Computed values

r2SCAN predicts that Cl on the Ir site at the coincidence interface between IrAl(110) and Ta-terminated TaN(0001) in the WC structure (one solute atom per 1.14 nm², matched at 9:16 surface cells, rotated by 5.9°, TaN strained by -0.4% and -4.2%) (remark: not checked against measurements; an idealized interface, with no sites tried inside the TaN; the host has moments that may be an artifact; the conductor would break within itself first) has a FS segregation energy on the TaN side of the fracture with respect to substitutional solute in bulk IrAl (negative favors segregation) of -6.30 eV.
r2SCAN predicts that Si substituting for Ir at the metastable form of the coincidence interface of IrAl(110) with O-terminated α-quartz SiO2(0001) (one solute atom per 1.27 nm², matched at 10:6 surface cells, rotated by 0°, SiO2 strained by 1.4% and -0.6%) (remark: not checked against measurements; an idealized interface, with no sites tried inside the SiO2; the partner has distorted; the clean interface may be only metastable; the host has moments that may be an artifact; the fracture surfaces are metastable; the conductor would break within itself first; the bare oxygen-rich face may have a lower form) has a substitutional-solute segregation energy to the IrAl fracture surface from bulk IrAl (negative for favorable segregation) of -5.79 eV.